DFT results

When CaCuNiTe3 in Ama2 is calculated with r2SCAN meta-GGA, the enthalpy of formation is -0.5 eV atom⁻¹.